With DFT (r2SCAN), we obtain for the (110) surface of HgZnTe2 (space group I-42d) (13.4 Å film) an EA of 4.04 eV.
With DFT-PBEsol, we obtain for a neutral platinum-on-cobalt antisite defect (Pt_Co) in Fe5CoPt2 (space group I4/mmm) (supercell size: 32 atoms) a mean outward NN displacement Δr around the defect of 0.056 angstrom and a maximum host-atom displacement of 0.082 angstrom.
With DFT (r2SCAN), we obtain for ordered CdS0.5Se0.5(11-20) (space group P3m1) (film thickness 8.4 Å) an EA of 4.11 eV.
With DFT (r2SCAN), we obtain for the (100) surface of Sr2CuCrO3S (space group P4/nmm) (5.8 Å film) an ionisation energy of 3.17 eV.
Calculations on a neutral interstitial boron atom (B_i) in RuIr6Ga (space group P4/mmm) (relative to the pure elements, supercell of 32 atoms) with MACE-MPA-0 (machine-learned potential) yield a defect formation energy of 0.11 eV.
Calculations on Mn substituting for Fe in V2MoFe (space group Fm-3m) (1 in 8) with DFT-PBEsol yield a mean density of states in a window of roughly ±0.4 eV centred on EF of 0.683 states/eV per atom.
With DFT (LDA), we obtain for InAl3P2Sb2 (space group Cmm2) (remark: doubtful: it includes the strain energy of another functional's geometry) a heat of formation of -0.28 eV atom⁻¹.
Calculations on TiAlNb2C4(010) (space group C2/m) (film thickness 4.6 Å) with DFT (r2SCAN) yield an E_vac − EF of 4.27 eV.